Simulation summary

Ge–O bond cleavage in Ge(OH)$_3$-OSiH$_3$ (a cluster model of SiGe oxide) by HF in aqueous solution, associative attack at 1 molar etchant, with 6 more water molecules included explicitly
functional: r²SCAN-D4/SMD//B3LYP-D4
remark: this method missed its lab check
Gibbs energy of the product complex relative to the separated reactants (25 °C): 18.9 kJ/mol

Ir_Al in NiAl(100) (Al-terminated, top-plane site)
functional: rev-vdW-DF2
height of Ir above the clean surface's top atoms: -0.01 Å
displacement of Ir from the lattice site: 0.01 Å
distance from Ir to the nearest Al: 2.59 Å
distance from Ir to the nearest Ni: 2.64 Å
Bader charge of Ir: -1.90 e
largest displacement of a host atom: 0.29 Å

monoclinic zirconium(IV) oxide (No. 14), Se atom occupying an O lattice site, charge +2, on the O site with 3 Zr at 2.05 to 2.16 Å, atom: O with 1 Se at 1.92 Å and 3 Zr at 2.21 to 2.24 Å, 1.9 Å from the defect
functional: HSE06 ΔSCF on r²SCAN geometries
remark: such values missed their lab check
core-level O 1s binding-energy shift (relative to the same site in the perfect crystal): 1.44 eV
core-level O 1s binding-energy shift (relative to the mean over O's sites in the perfect crystal): 1.19 eV

a P vacancy near the interface of Al2O3 on In-terminated InP(001), 2.0 Å into the InP from interface 1, the upper cation-terminated (001) face of InP against Al2O3, at a site bonded to 4 In, Fermi level at the VBM of InP, against black P
functional: HSE06 hybrid DFT
remark: one site in one model; includes a wider rearrangement of the stack; not checked against measurements
formation energy (charge +1): 0.73 eV

isolated Mo adatom at the B-type step (triangular microfacet) on Re(0001)
functional: DFT (PBEsol)
energy at the step's foot relative to the terrace: -0.851 eV

a shorted capacitor of polar (Pca21) ZrO2 (001) between Mo(110) electrodes, 8 cation planes thick, bcc Mo strained to fit the film, abrupt single-domain model, polarization counted from cubic fluorite, with 1/2 F added for each outermost cation at its top interface, at the bottom electrode
functional: RPBE on r²SCAN+rVV10 geometries
remark: the same calculation in r2SCAN+rVV10 missed its lab check; includes any change in the interface's bonding
change in the electron barrier on polarization switching (pointing away from the electrode minus toward it): -0.01 eV

bilayer of ZrSSe (S-Zr-Se from the bottom) on ZrSSe (Se-Zr-S from the bottom) in AcB CaB stacking, anion positions in capital letters, lowest atomic plane first
functional: rev-vdW-DF2
remark: not checked against measurements
electrostatic potential step (vacuum above minus below): -18.8 mV
interlayer shear mode of rigid layers: 14.4 cm-1
interlayer breathing mode of rigid layers: 35.0 cm-1
mean electrostatic potential at the upper layer's atoms minus the lower's: -13.4 mV

tetragonal PbTiO3 (P4mm), Sr on Ti's site
functional: r2SCAN meta-GGA
remark: this charge state isn't settled
distance from the Sr atom to its nearest neighbour, O (charge 0): 2.33 Å
displacement of the Sr atom from the lattice site (charge 0): 0.21 Å
distance from the Sr atom to its nearest neighbour, O (charge -2): 2.28 Å
displacement of the Sr atom from the lattice site (charge -2): 0.22 Å